Simulation summary

formula, space group, case, functional, remark, result
Sc2Rh3Sn2, R3m, "Bi substituting for Sn (11-fold site), 1 in 8", r2SCAN+SOC, -, density of states N(E) averaged over approximately E_F ± 0.4 eV 0.330 states/eV per atom
molybdenum mononitride, P3m1, -, HSE06, -, density of states N(E) averaged over approximately E_F ± 0.4 eV 0.451 states/eV per atom
TaMo3Se2S4Te2, Cm, -, r2SCAN+D3(BJ), -, density of states N(E) averaged over approximately E_F ± 0.4 eV 0.288 states/eV per atom; mixing enthalpy with respect to Cm TaMo3Se6Te2 and Cm TaMo3S6Te2 -7.591 meV atom⁻¹
Ta5W6Mo, Immm, -, r2SCAN+rVV10, -, density of states N(E) averaged over approximately E_F ± 0.4 eV 0.584 states/eV per atom
ordered ZrPtSe3.5Te0.5, P3m1, "tantalum substitutional on zirconium (site 1 of 2), sublattice concentration 1/6", LDA, -, density of states N(E) averaged over approximately E_F ± 0.4 eV 0.288 states/eV per atom
VNi3Se4, P-43m, "neutral nickel-on-vanadium antisite, 32-atom supercell", PBEsol, -, density of states N(E) averaged over approximately E_F ± 0.4 eV 0.839 states/eV per atom
Mg2PdAu4Zn, P4/mmm, -, HSE12s, -, density of states N(E) averaged over approximately E_F ± 0.4 eV 0.245 states/eV per atom
CrTaC2, R-3m, -, optB86b-vdW, -, density of states N(E) averaged over approximately E_F ± 0.4 eV 0.574 states/eV per atom; spin polarisation in the vicinity of the Fermi level 35.11 %; largest atomic spin magnetic moment 1.719 μ_B
cubic Laves phase HfMo2, -, -, r2SCAN, -, density of states N(E) averaged over approximately E_F ± 0.4 eV 0.532 states/eV per atom
ScCu2Al3, P6/mmm, -, OFR2, -, density of states N(E) averaged over approximately E_F ± 0.4 eV 0.302 states/eV per atom
Ba2CaPt7B2, C2/m, "neutral platinum interstitial, 36-atom supercell", r2SCAN+SOC, -, density of states N(E) averaged over approximately E_F ± 0.4 eV 0.281 states/eV per atom
3R-lithium titanium disulfide, R-3m, "bromine substitutional on sulfur, doped with 12.5% bromine", HSE06, -, density of states N(E) averaged over approximately E_F ± 0.4 eV 0.362 states/eV per atom
Y2ScAs2, P4/mbm, "neutral scandium vacancy, 30-atom supercell", LDA, -, density of states N(E) averaged over approximately E_F ± 0.4 eV 0.735 states/eV per atom
Ru2NiB2, P4/mbm, "neutral ruthenium vacancy, 40-atom supercell", SG4, -, density of states N(E) averaged over approximately E_F ± 0.4 eV 0.637 states/eV per atom
ordered CuIn1.5Ga0.5, P-4m2, "neutral indium-on-gallium antisite, 24-atom supercell", r2SCAN+D3(BJ)-ATM, -, density of states N(E) averaged over approximately E_F ± 0.4 eV 0.296 states/eV per atom
Ta4AlB10, P6/mmm, "Nb substituting for Ta (site 1 of 2), 25% Nb", r2SCAN, -, density of states N(E) averaged over approximately E_F ± 0.4 eV 0.245 states/eV per atom
ordered Zr0.25Ti0.75Fe, P4/mmm, "neutral zirconium-on-titanium antisite (site 2 of 3), 32-atom supercell", r2SCAN+rVV10, doubtful, density of states N(E) averaged over approximately E_F ± 0.4 eV 0.406 states/eV per atom
Ni6InSn, P-6m2, "gold substitutional on nickel (site 2 of 2), sublattice concentration 1/18", r2SCAN, -, density of states N(E) averaged over approximately E_F ± 0.4 eV 0.935 states/eV per atom
Ca2Au3Ga4Al, P-4m2, "neutral oxygen in an interstitial position, 30-atom supercell", PBEsol, -, density of states N(E) averaged over approximately E_F ± 0.4 eV 0.395 states/eV per atom
D022 niobium trialuminide, -, "cadmium substitutional on niobium, doped with 6.25% cadmium", r2SCAN, -, density of states N(E) averaged over approximately E_F ± 0.4 eV 0.195 states/eV per atom
Pt2CuAl2, P4/mbm, "iron substitutional on platinum, sublattice concentration 1/12", LDA, -, density of states N(E) averaged over approximately E_F ± 0.4 eV 0.285 states/eV per atom
dicalcium cuprate, Immm, "bismuth substitutional on copper, doped with 20% bismuth", LDA, -, density of states N(E) averaged over approximately E_F ± 0.4 eV 0.161 states/eV per atom
Rh2AuIn, P4/mmm, "neutral Rh vacancy, 32-atom cell", r2SCAN, -, density of states N(E) averaged over approximately E_F ± 0.4 eV 0.783 states/eV per atom
Fe3Co4NiB4, Amm2, "Cu substituting for Co (next to 4 B, 2 Co and 9 Fe), 1 in 12", LDA, -, density of states N(E) averaged over approximately E_F ± 0.4 eV 1.038 states/eV per atom; spin polarisation in the vicinity of the Fermi level -28.65 %; net μ_spin per cell 23.49 μ_B; largest atomic spin magnetic moment 1.795 μ_B